Task: estimate the MVS result for a (001)-oriented slab of Ga$_{2}$N$_{5}$Sc$_{3}$ (thickness ≈ 8 Å, indexed as {110} in the underlying cubic cell, As substituted for the outermost N).
Answer: calculated band gap 0.00 eV

Task: estimate the DFT (LDA) result for the monoclinic Fe$_{4}$Pd$_{3}$Pt$_{2}$(001) surface in C2/m (15.3 Å slab).
Answer: net moment 1.54 μB per atom